Simulation summary

Formula; Case; Functional; Remark; Result
perovskite SrZrO3 with 1 Zr replaced by Si in a supercell of 8 formula units; R-3 symmetry, under stress-free conditions; r²SCAN+rVV10; not checked against measurements; largest oxygen shift from the ideal position 0.53 Å
amorphous indium-gallium oxide (1:5 In:Ga); "O atom (neighbours Ga at 1.85 Å (which has 4 O), Ga at 1.87 Å (3 O), Ga at 1.92 Å (4 O); 2.62 Å from the defect) at an O vacancy holding two H (charge 0; as two H on metals; the missing O was bonded to 3 Ga; nearest metals Ga at 1.9 Å, Ga at 2.0 Å, Ga at 2.1 Å, Ga at 3.7 Å and Ga at 3.9 Å)"; HSE06 ΔSCF on r²SCAN geometries; "not checked against measurements; a learned potential made the glass"; core-electron binding energy shift ΔCEBE of O 1s from the O mean in the defect-free film 0.57 eV
amorphous gallium-zinc oxide (1:2 Ga:Zn); "O atom (neighbours Zn at 1.80 Å (which has 3 O), Ga at 1.89 Å (4 O), Zn at 1.99 Å (5 O), Zn at 2.16 Å (4 O); 3.59 Å from the defect) at an O vacancy (charge +2; the missing O was bonded to 1 Ga and 3 Zn; nearest metals Zn at 2.5 Å, Zn at 2.7 Å, Zn at 2.8 Å, Zn at 2.9 Å and Ga at 3.0 Å)"; LAK with a full core hole on r²SCAN geometries; "such values missed their lab check; a learned potential made the glass; includes a lasting rearrangement of the glass"; "shift in the O K-edge absorption threshold with respect to the same atom without the defect -0.09 eV; O K-edge NEXAFS centroid shift referenced to the same atom without the defect 0.10 eV"
fluorinated monoclinic HfO2(-111) surface (18.3 F/nm²); C atom (bonded to 2 O and C) of intact adsorbed CF3COOH, 0.76 nm⁻² coverage; r²SCAN on r²SCAN+rVV10 geometries; "the surface is metastable, as it has a lower form; a bond of the surface opens"; ground-state q_Bader(C) 1.73 e